DFT results

* interstitial H near the interface of amorphous Al2O3 on β-Ga2O3(-201), 0.2 Å into the β-Ga2O3 from interface 1, bonded to 1 O at charge +1, bonded to 3 Al at charge -1, Fermi level at the VBM of β-Ga2O3, against H2 molecules: HISS (remark: one site in one model; not checked against measurements) formation energy, charge state +1 -3.94 eV, formation energy, charge state 0 2.84 eV, formation energy, charge state -1 6.22 eV
* near-interface In vacancy in Al2O3/In0.5Ga0.5As(110), 2.6 Å into the In0.5Ga0.5As from interface 2, the lower (110) face of In0.5Ga0.5As against Al2O3, at a site bonded to 4 As, Fermi level at the VBM of In0.5Ga0.5As, against tetragonal In: HSE06 (remark: one site in one model; the defect moves or rebonds away from this site; a hybrid's energy for a metal is a doubtful reference; not checked against measurements) formation energy, charge state +2 1.93 eV, formation energy, charge state +1 1.55 eV
* interstitial oxygen close to the interface of o-Hf0.5Zr0.5O2(100) with amorphous SiO2, 3.0 Å into the orthorhombic Hf0.5Zr0.5O2 from interface 2, bonded to 1 Hf + 2 Zr at charge +1, bonded to 1 Hf + 2 Zr at charge -2, Fermi level at the VBM of orthorhombic Hf0.5Zr0.5O2, against O2 molecules: HISS (remark: one site in one model; includes a wider rearrangement of the stack; the defect moves or rebonds away from this site; its depth differs with its charge; not checked against measurements) formation energy, charge state +1 -0.63 eV
* Al(N(CH3)2)(MeCp) adsorbed on Al-terminated D023-ZrAl3(110): optB88-vdW//rev-vdW-DF2 (remark: the same calculation in rev-vdW-DF2 missed its lab check) energy of formation from Al(s), CH4(g), NH3(g) and H2(g) 5.52 eV
* HCOO on Rh(111) in the presence of preadsorbed EtCp (1.9 ligands/nm²), periodic surface cell of 1.57 square nanometres: rev-vdW-DF2 (remark: this method missed its lab check on clean surfaces) formation energy relative to H2O(g), CH4(g) and H2(g) 1.07 eV
* O-vacancy defect near the Hf0.5Zr0.5O2(100) (orthorhombic)/Al2O3 (amorphous) interface, 1.9 Å into the amorphous Al2O3 from interface 2, at a site bonded to 3 Al, Fermi level at the VBM of orthorhombic Hf0.5Zr0.5O2, against O2 molecules: r2SCAN (remark: one site in one model; not converged with the cell's size; not checked against measurements) formation energy, charge state +1 4.31 eV, formation energy, charge state 0 6.69 eV
* interstitial O2 in a-InGaZnO with In:Ga:Zn = 1:1:2, at a site beside a void where it rests at charge 0 as a triplet O2 molecule, with O bonded to Zn at 2.38 Å, Zn at 2.41 Å, and O bonded to no metal, Fermi level at the conduction band minimum, against O2 gas: r2SCAN (remark: a learned potential made the glass; not checked against measurements, and a related check on crystals missed; without dispersion; one site in one model) formation energy of the defect in the 0 charge state 1.24 eV, formation energy of the defect in the -1 charge state 0.90 eV, formation energy of the defect in the -2 charge state 0.39 eV
* Al(CH3CH(CH2)CH3)F adsorbed on Al/Ru-terminated RuAl(110): RPBE//rev-vdW-DF2 (remark: the same calculation in rev-vdW-DF2 missed its lab check) energy of formation from Al(s), CH4(g), HF(g) and H2(g) 1.08 eV